Simulation summary

[rev-vdW-DF2] decomposition of adsorbed AlH(N(CH3)3) into adsorbed Al(N(CH3)3) and an adsorbed H atom on Cu(111): Al-H distance in the transition state (breaking bond) = 1.89 Å, magnitude of the transition state's imaginary frequency (rigid slab) = 179 cm-1, net Bader charge on the adsorbate in the transition state = 1.04 e, zero-point correction to the forward barrier = -0.05 eV
[rev-vdW-DF2] AlH3* → AlH2* + H* on the Al-terminated θ-CuAl2(001) surface (remark: the saddle is mainly another motion than the bond's breaking): Al-H distance in the transition state (breaking bond) = 2.83 Å, magnitude of the transition state's imaginary frequency (rigid slab) = 248 cm-1, net Bader charge on the adsorbate in the transition state = -1.48 e, zero-point correction to the forward barrier = -0.07 eV